Computed values

polar orthorhombic (Pca21) ZrO2 with Eu on 12.5% of the cation sites and compensating vacancies on 3.12% of the O sites (stress-free, one quasi-random Zr28Eu4O62 cell, single domain, axis 1 the long one and 3 along the polarization as counted from fluorite) was studied in r2SCAN+rVV10 (remark: not checked against measurements; a more distorted form of the stress-free polar phase is lower), where its piezoelectric charge constant d31 equals 2.1 pm/V, its piezoelectric charge constant d32 equals -3.1 pm/V, its piezoelectric charge constant d15 equals 0.7 pm/V and its piezoelectric charge constant d24 equals 12.5 pm/V.

Within DFT-HSE06, ZrO₂ (polar orthorhombic, No. 29) doped with Si and Ti on 3.12% and 3.12% of the cation sites respectively (zero external stress, one Zr₃₀SiTiO₆₄ SQS supercell, one domain, index 1 for the long axis and 3 for the polar axis, pointing along P relative to fluorite) (remark: not checked against measurements; the polar phase is strongly distorted) is found to have a piezoelectric charge constant d31 of -3.8 pm/V, a piezoelectric charge constant d32 of -3.0 pm/V, a piezoelectric charge constant d15 of -6.4 pm/V and a piezoelectric charge constant d24 of 15.3 pm/V.

polar orthorhombic (space group No. 29) Hf₀.₅Zr₀.₅O₂ co-substituted with Gd (6.25% of cation sites) and Ti (3.12% of cation sites) plus compensating O-site vacancies (1.56% of O sites) (zero external stress, one Zr₁₅Hf₁₄Gd₂TiO₆₃ SQS supercell, one domain, index 1 for the long axis and 3 for the polar axis, pointing along P relative to fluorite) was studied in DFT-PBEsol (remark: not checked against measurements; uncertain, as one strain is very soft), where its piezoelectric charge constant d31 equals -2.5 pm/V, its piezoelectric charge constant d32 equals -2.3 pm/V, its piezoelectric charge constant d15 equals -2.2 pm/V and its piezoelectric charge constant d24 equals 10.3 pm/V.